DFT results

revPBE run on Al3Ti2C4 (space group No. 194) finished: density of states within about 0.4 eV of the Fermi level = 0.163 states/eV per atom
GGA-PBEsol run on PbSi3Ge4 (space group No. 156), under biaxial strain of -4.5% in the (0001) plane, other dimensions fixed finished: density of states within about 0.4 eV of the Fermi level = 0.198 states/eV per atom, mean in-plane stress, positive in tension = -8.817 GPa
GGA-PBE run on ordered Hf0.5Ti0.5N (space group No. 123), +1.5% shear deformation between [110] and [001] finished: density of states within about 0.4 eV of the Fermi level = 0.385 states/eV per atom, energy relative to the unstrained cell = 1.083 meV/atom, shear stress = 2.124 GPa
PBE+D3(BJ) run on VReS4 (space group P-3m1), +1.5% biaxial strain in the (0001) plane, other dimensions held finished: density of states within about 0.4 eV of the Fermi level = 0.681 states/eV per atom, spin polarisation near the Fermi level = -6.38 %, largest spin moment on one atom = 0.607 μB, energy relative to the unstrained cell = 3.816 meV/atom, mean in-plane stress, positive in tension = 2.331 GPa
r²SCAN run on VTaS5 (space group No. 25) finished: density of states within about 0.4 eV of the Fermi level = 0.455 states/eV per atom, spin polarisation near the Fermi level = 49.38 %, largest spin moment on one atom = 1.128 μB
r²SCAN run on CoRh (space group No. 227) finished: density of states within about 0.4 eV of the Fermi level = 1.043 states/eV per atom, spin polarisation near the Fermi level = -54.17 %, largest spin moment on one atom = 2.060 μB
GGA-PBEsol run on TiMn2 (space group P63/mmc), +2.4% biaxial strain in the (0001) plane, other dimensions held finished: density of states within about 0.4 eV of the Fermi level = 1.352 states/eV per atom, spin polarisation near the Fermi level = 14.63 %, largest spin moment on one atom = 0.641 μB
vdW-DF2 run on Nb4TaZrN6 (space group No. 12), under biaxial strain of +2% in the (100) plane, other dimensions fixed finished: density of states within about 0.4 eV of the Fermi level = 0.325 states/eV per atom
GGA-PBEsol run on Zr2HfCo6Si6 (space group No. 12), (001) plane strained biaxially by -1.6% finished: density of states within about 0.4 eV of the Fermi level = 0.534 states/eV per atom, energy relative to the unstrained cell = 8.861 meV/atom, mean in-plane stress, positive in tension = -6.989 GPa
GGA-PBEsol run on W (space group No. 139) finished: density of states within about 0.4 eV of the Fermi level = 0.727 states/eV per atom, highest zone-centre vibration of the computed cell = 231.0 cm⁻¹
r²SCAN run on AgS (space group No. 142) (remark: doubtful) finished: density of states within about 0.4 eV of the Fermi level = 0.398 states/eV per atom
r2SCAN+D3(BJ) run on ordered NbWS2.5Te0.5Se (space group No. 6) finished: density of states within about 0.4 eV of the Fermi level = 0.316 states/eV per atom
vdW-DF-C09 run on Al4Cu3Ag2Ni3 (space group No. 156), in the Ni3Ag2Cu3In4 lattice finished: density of states within about 0.4 eV of the Fermi level = 0.455 states/eV per atom
GGA-PBEsol run on Cu3Ba2ScO7 (space group No. 47), pressurized to 2 GPa (remark: doubtful) finished: density of states within about 0.4 eV of the Fermi level = 0.278 states/eV per atom
GGA-PBEsol run on FeCr2O4 (space group Fd-3m), -2% uniaxial strain along [110] (remark: doubtful) finished: density of states within about 0.4 eV of the Fermi level = 0.453 states/eV per atom, spin polarisation near the Fermi level = 84.36 %
DFT-LDA run on Hf8C5 (space group R-3m), +1% biaxial strain in the (0001) plane finished: density of states within about 0.4 eV of the Fermi level = 0.420 states/eV per atom
r²SCAN run on YBa2Cu3O7 (space group Pmmm), +1% biaxial strain in the (001) plane, other dimensions held finished: density of states within about 0.4 eV of the Fermi level = 0.264 states/eV per atom, energy relative to the unstrained cell = 3.023 meV/atom, mean in-plane stress, positive in tension = 3.595 GPa
AM05 run on Al3Zr10Sb3 (space group No. 189), (0001) plane strained biaxially by -1.2% finished: density of states within about 0.4 eV of the Fermi level = 0.644 states/eV per atom
TPSS run on Al8Cu2PtRu (space group No. 21), (001) plane strained biaxially by -0.75% finished: density of states within about 0.4 eV of the Fermi level = 0.418 states/eV per atom
AM05 run on L12 Pt3Ag (space group No. 221) finished: density of states within about 0.4 eV of the Fermi level = 0.859 states/eV per atom
GGA-PBE run on ordered TaWSe2.5Te1.5 (space group No. 156) (remark: doubtful) finished: density of states within about 0.4 eV of the Fermi level = 0.439 states/eV per atom
GGA-PBE run on NiCo4Si10 (space group No. 12), -2.4% strain applied along the [010] axis finished: density of states within about 0.4 eV of the Fermi level = 0.289 states/eV per atom, energy relative to the unstrained cell = 4.381 meV/atom, uniaxial stress, positive in tension = -4.351 GPa
GGA-PBE run on ZrSi6C4Ge3 (space group No. 160) (remark: doubtful) finished: density of states within about 0.4 eV of the Fermi level = 0.266 states/eV per atom
GGA-PBEsol run on Sn6Cu3AuCo2 (space group No. 149), +1.2% strain applied along the [11-20] axis finished: density of states within about 0.4 eV of the Fermi level = 0.520 states/eV per atom, uniaxial stress, positive in tension = 1.237 GPa